Task: estimate the DFT-r2SCAN result for CaMgAsO₄F [No. 15].
Answer: As 4s PDOS per atom integrated over occupied states 0.5, barycentre of the filled part of the As 4s band referenced to the valence band edge Ev -7.63 eV, As 4p PDOS per atom integrated over occupied states 1.2, barycentre of the filled part of the As 4p band referenced to the valence band edge Ev -4.06 eV, O 2p PDOS per atom integrated over occupied states 5.1 and barycentre of the filled part of the O 2p band referenced to the valence band edge Ev -1.76 eV

Task: estimate the DFT-r2SCAN result for Y2Sc2CSb2 [I4/mmm].
Answer: saturation magnetic polarisation Js 0.091 T and electron spin polarisation at εF -1 %

Q: What does DFT-r2SCAN give for Cd2ZnS3 [Imm2]?
A: The energy offset between the first and second valence bands is 0.00 eV.

Task: estimate the DFT-r2SCAN result for Zn₂Rh₂Mg [No. 127].
Answer: single-crystal elastic constant C11 194 GPa, single-crystal elastic constant C12 117 GPa, single-crystal elastic constant C13 116 GPa, single-crystal elastic constant C33 235 GPa, single-crystal elastic constant C44 81.7 GPa and single-crystal elastic constant C66 43.9 GPa

Q: What does DFT-r2SCAN give for Sn₄AuNi₂ [No. 166]?
A: The total DOS at the Fermi energy calculated with SOC is 0.36 per eV per atom.

Q: What does DFT-r2SCAN give for Ni₄ZrSc₂Ge₄ [No. 71]?
A: The volume per atom is 14.9 Å³/atom.

Q: What does r²SCAN+rVV10 give for InScMnTe₃ [No. 63]?
A: The effective mass of electrons is 1.70 m0.

Q: What does DFT-HSE06 give for Sn₃InSe₆ [No. 11]?
A: The theoretical band gap with SOC is 0.00 eV.

Q: What does DFT-r2SCAN give for Ru₂ZnBa₆O₁₂ [No. 12]?
A: The Ba 5p PDOS per atom integrated over occupied states is 5.9, the barycentre of the filled part of the Ba 5p band referenced to the valence band edge Ev is -11.05 eV, the Zn 3d PDOS per atom integrated over occupied states is 9.9, the barycentre of the filled part of the Zn 3d band referenced to the valence band edge Ev is -4.85 eV, the Ru 4d PDOS per atom integrated over occupied states is 5.6 and the barycentre of the filled part of the Ru 4d band referenced to the valence band edge Ev is -3.99 eV.

Q: What does DFT-HSE06 give for PuAcNa₂O₆ [No. 14]?
A: The theoretical minimum vertical gap between the valence and conduction bands is 3.31 eV.

Q: What does r²SCAN+rVV10 give for CeOI [No. 129]?
A: The mh* (ab plane) is 11 m0.

Q: What does r²SCAN+U+rVV10 give for Mn₂SrTl₃Cl₉ [No. 164]?
A: The Tl 6s PDOS per atom integrated over occupied states is 2.0, the barycentre of the filled part of the Tl 6s band referenced to the valence band edge Ev is -3.35 eV, the Tl 6p PDOS per atom integrated over occupied states is 0.7, the Mn 3d PDOS per atom integrated over occupied states is 5.2, the barycentre of the filled part of the Mn 3d band referenced to the valence band edge Ev is -2.43 eV and the Cl 3p PDOS per atom integrated over occupied states is 5.6.

Task: estimate the r²SCAN+rVV10 result for InScSrBr₆ [No. 163].
Answer: E_hull 49 meV atom⁻¹, cohesive energy Ec 3.76 eV/atom and theoretical density 3.83 g/cm³

Q: What does r²SCAN+rVV10 give for PdBi₁₄Br₁₆ [No. 2]?
A: The single-crystal elastic constant C44 is 7.1 GPa, the single-crystal elastic constant C55 is 6.2 GPa, the single-crystal elastic constant C66 is 6.3 GPa, the single-crystal elastic constant C14 is 0.1 GPa, the single-crystal elastic constant C15 is -0.7 GPa and the single-crystal elastic constant C16 is 0.8 GPa.

Task: estimate the DFT-r2SCAN result for Ti₂HfP [No. 63].
Answer: average Bader charge of Hf 0.72 e, average Bader charge of Ti 0.72 e and average Bader charge of P -2.15 e

Q: What does DFT-r2SCAN give for GaPtNiSc [No. 187]?
A: The unscreened plasma energy of the conduction electrons is 4.59 eV, the minimum Drude plasma frequency over polarization directions is 3.53 eV, the lowest plasmon excitation energy is 13.88 eV, the localized surface plasmon resonance quality factor −ε1/ε2 at 633 nm is 0.19, the solar absorptance of an opaque sample is 41 % and the visible transmittance T_vis at a film thickness of 10 nm is 33 %.